DFT results

With MS1, we obtain for the Sb_Sn defect in Li₂HgSnTe₄ (I4̄2m) (1 in 4) (remark: doubtful: it includes the strain energy of another functional's geometry) a substitution energy of 0.97 eV.
With r2SCAN, we obtain for the Fe_Ir defect (site 2 of 2) in RuIr₃ (I4/mmm) (1 in 24) (remark: doubtful) a substitution energy of -0.01 eV.
With rMS-RPBEl, we obtain for the Se_S defect (site 3 of 4) in PtSTe (Pm) (1 in 16) (remark: doubtful: it includes the strain energy of another functional's geometry) a substitution energy of -0.18 eV.
With r2SCAN, we obtain for the Co_Ir defect in Ti₂IrAl₃ (P6₃/mmc) (1 in 6) a substitution energy of 1.49 eV.
Calculations on the Sb_Sn defect in Hf₃Sn₂S₂Se₈ (P3̄m1) (1 in 6) with r2SCAN+D3(BJ) yield a substitution energy of 1.02 eV.
Calculations on Na substituting for Ge in Ge2N2O (Cm) (1 in 12) with PBEsol (remark: doubtful: it relaxed to a cell whose proportions differ from the given one's by over 8%) yield a substitution energy of 6.46 eV.
Calculations on the Br_Se defect (site 1 of 6) in a sheet of WMo₄S₄Se₆ (1 in 12) with MACE-MPA-0 (machine-learned potential) yield a substitution energy of 0.57 eV.
With HSE06, we obtain for the Te_Br defect in BeCu₂Br₄ (I4̄2m) (1 in 20) (remark: doubtful: it includes the strain energy of another functional's geometry) a substitution energy of 1.92 eV.
Calculations on the Ga_Zn defect (12-fold site) in Mg₇YZn₅ (C2) (1 in 10) with r2SCAN (remark: doubtful) yield a substitution energy of -0.14 eV.
Calculations on the W_Cd defect in zinc-blende cadmium telluride (1 in 16) with PET-OMat-S+D3(BJ) (machine-learned potential) yield a substitution energy of 4.20 eV.
Calculations on the Ge_Sn defect in MgTl₂SnS₄ (I4̄2m) (1 in 4) with r2SCAN+rVV10 (remark: doubtful: it includes the strain energy of another functional's geometry) yield a substitution energy of 0.10 eV.
Calculations on Y substituting for Sr in BaSr2AlO4F (I4/mcm) (1 in 8) with SCAN+rVV10 (remark: doubtful: it includes the strain energy of another functional's geometry) yield a substitution energy of 1.53 eV.